Q: What does HSE06@PBE give for Al7N8Y [P4/mmm] (external pressure of 1.5 GPa)?
A: The calculated band gap is 1.65 eV.

Task: estimate the PBEsol result for Cd3SSeTe [P3m1].
Answer: B0 50 GPa

Q: What does r2SCAN give for Sr2HfPbO6 [Fm-3m]?
A: The B0 is 153 GPa.

Task: estimate the PET-OMat-S (machine-learned potential) result for AsGaInSb [R3m] (biaxial ε∥ = +1.5%, (0001) plane).
Answer: average volume per atom 30.5 Å^3/atom